Simulation summary

Compound & Space group & Method & Rashba parameter at the conduction band minimum (r2SCAN) [eV Å] & Valence-band-edge valley splitting calculated with r²SCAN [meV] \\
\hline
cubic KTaO$_{3}$ & - & r²SCAN with spin-orbit coupling & 0.00 & 0.000 \\
Zn$_{2}$GaSe$_{3}$Br & P1 & r²SCAN with spin-orbit coupling & 0.02 & 0.000 \\
HgTh(AsO$_{4}$)$_{2}$ & I-4m2 & r²SCAN with spin-orbit coupling & 0.01 & 0.000 \\